formula & case & method & remark & internuclear distance r between the attacked zinc and the leaving oxygen [angstrom] & distance between the attacked Zn and the Cl of the molecule [angstrom] & Cl(molecule)–H(transferred) distance [angstrom] & distance between the leaving O and the transferred H [angstrom] \\
\hline
amorphous InGaZnO4 & reaction Zn-O + HCl → Zn-Cl + H-O of one molecule with one Zn-O bond, at one 1.95 Å bond picked as typical, with the attacked Zn bonded to 4 O, and the leaving O to 2 Zn and 2 In at angles of 93°, 93° and 127° to the bond, in the product & r²SCAN+rVV10 & a learned potential made the glass; other bonds change too; the molecule falls apart with no barrier; the attacked bond doesn't fully break & 2.02 & 2.67 & 2.66 & 0.98 \\